{"compound": "gas-phase reaction [GaH2Br]2 → 2 GaH2Br", "method": "a collision-limit estimate on PBE0-D3(BJ)", "remark": "not checked against measurements", "log10 of the upper limit to the high-pressure-limit rate constant (s⁻¹) at 200 °C": 6.5, "log10 of the upper limit to the high-pressure-limit rate constant (s⁻¹) at 300 °C": 8.4, "log10 of the upper limit to the high-pressure-limit rate constant (s⁻¹) at 400 °C": 9.8}
{"compound": "gas-phase reaction MoI2 → MoI + I", "method": "a collision-limit estimate on CCSD(T)//PBE0-D3(BJ)", "remark": "not checked against measurements", "log10 of the upper limit to the high-pressure-limit rate constant (s⁻¹) at 200 °C": -12.1, "log10 of the upper limit to the high-pressure-limit rate constant (s⁻¹) at 300 °C": -7.3, "log10 of the upper limit to the high-pressure-limit rate constant (s⁻¹) at 400 °C": -4.0}
{"compound": "the gas-phase reaction GeF4(PMe3) → GeF4 + PMe3", "method": "a collision-limit estimate on ωB97M(2)//PBE0-D3(BJ)", "remark": "not checked against measurements", "log10 of the upper limit to the high-pressure-limit rate constant (s⁻¹) at 200 °C": 9.8, "log10 of the upper limit to the high-pressure-limit rate constant (s⁻¹) at 300 °C": 11.2, "log10 of the upper limit to the high-pressure-limit rate constant (s⁻¹) at 400 °C": 12.2}
{"compound": "gas-phase reaction InMe2(acac) → InMe2 + acac", "system": "acac: acetylacetonato", "method": "a collision-limit estimate on ωB97M-V//PBE0-D3(BJ)", "remark": "not checked against measurements", "log10 of the upper limit to the high-pressure-limit rate constant (s⁻¹) at 200 °C": -23.6, "log10 of the upper limit to the high-pressure-limit rate constant (s⁻¹) at 300 °C": -15.9, "log10 of the upper limit to the high-pressure-limit rate constant (s⁻¹) at 400 °C": -10.5}
{"compound": "gas-phase reaction PtBr2 → PtBr + Br", "method": "a collision-limit estimate on r²SCAN-D4//PBE0-D3(BJ)", "remark": "not checked against measurements; spin-orbit coupling is treated only roughly; the program warned about an electronic state", "log10 of the upper limit to the high-pressure-limit rate constant (s⁻¹) at 200 °C": -19.2, "log10 of the upper limit to the high-pressure-limit rate constant (s⁻¹) at 300 °C": -12.9, "log10 of the upper limit to the high-pressure-limit rate constant (s⁻¹) at 400 °C": -8.4}
{"compound": "gas-phase reaction Lu(OH)3 → Lu(OH)2 + OH", "method": "a collision-limit estimate on ωB97M(2)//PBE0-D3(BJ)", "remark": "not checked against measurements", "log10 of the upper limit to the high-pressure-limit rate constant (s⁻¹) at 200 °C": -36.5, "log10 of the upper limit to the high-pressure-limit rate constant (s⁻¹) at 300 °C": -27.1, "log10 of the upper limit to the high-pressure-limit rate constant (s⁻¹) at 400 °C": -20.5}
{"compound": "the gas-phase reaction CoCl2 → CoCl + Cl", "method": "a collision-limit estimate on ωB97M(2)//PBE0-D3(BJ)", "remark": "not checked against measurements", "log10 of the upper limit to the high-pressure-limit rate constant (s⁻¹) at 200 °C": -28.2, "log10 of the upper limit to the high-pressure-limit rate constant (s⁻¹) at 300 °C": -20.4, "log10 of the upper limit to the high-pressure-limit rate constant (s⁻¹) at 400 °C": -15.0}
{"compound": "gas-phase reaction WCl5(NMe2) → WCl4(NMe2) + Cl", "method": "a collision-limit estimate on ωB97M(2)//PBE0-D3(BJ)", "remark": "not checked against measurements", "log10 of the upper limit to the high-pressure-limit rate constant (s⁻¹) at 200 °C": -7.3, "log10 of the upper limit to the high-pressure-limit rate constant (s⁻¹) at 300 °C": -3.0, "log10 of the upper limit to the high-pressure-limit rate constant (s⁻¹) at 400 °C": 0.0}